Simulation summary

* F-covered Si(100)-p(2×1) with all dimers doubly occupied (one F per dimer Si), surface Si atom (bonded to F and 2 Si, and to F of the adsorbate; 1.5 Å below the adsorbate-free surface's top heavy atom; one of 2 alike) beside reacted SF6 (split into F4S (with no bond to the surface) and 2 × F (on Si)), adsorbed at an areal density of 0.85/nm²: r2SCAN+rVV10 (remark: other products may be lower) bond length Si-F 1.60 Å, bond length Si-Si 2.34 Å, bond length Si-F (to the adsorbate) 1.58 Å